DFT results

Cd3Te2Se [Cc], (010) surface, ending in Cd over Te, from the bulk band edges by HSE06 → E_vac − E_CBM 4.39 eV
cubic ScTiRu2 [No. 225], (100) surface plane, top layer half a plane of Ru, then ScTi by r²SCAN → work function 3.83 eV
triclinic calcium manganese pyrophosphate [No. 2], (100) surface plane, top layer O, then O by r2SCAN+U → O surface-atom displacement along the outward normal, referenced to the slab center -0.35 Å
InAl3As4 [P-43m], Pm on In's site, in the growth that favours it most by r2SCAN with HSE06 band edges → formation energy with the Fermi level at midgap 2.31 eV
AgInS2 [R-3m], Er on Ag's site by HSE06 (remark: further charges may be stable; 4f levels left out) → (2+/+) double donor level above the valence band 0.87 eV, (2+/+) double donor level below the conduction band 0.04 eV, (+/0) donor level above the valence band 0.90 eV, (+/0) donor level below the conduction band 0.01 eV
tetragonal MgZrN2 [No. 141], Mg(i) center by HSE06 (remark: further charges may be stable) → (2+/+) double donor level above the valence band 1.60 eV, (2+/+) double donor level below the conduction band 0.00 eV, (+/0) donor level above the valence band 1.60 eV, (+/0) donor level below the conduction band 0.00 eV
CaF2-type cobalt disilicide, (110) surface plane, top layer half a plane of CoSi2, then CoSi2 by r²SCAN → Si surface-atom displacement along the outward normal, referenced to the slab center -0.14 Å, Co surface-atom displacement along the outward normal, referenced to the slab center -0.01 Å
h-boron nitride [No. 194], C(N) center by r2SCAN+rVV10 with HSE06 band edges (remark: further charges may be stable) → spectral width of the emission at T = 300 K (e⁻ capture, initial q = 0) 0.56 eV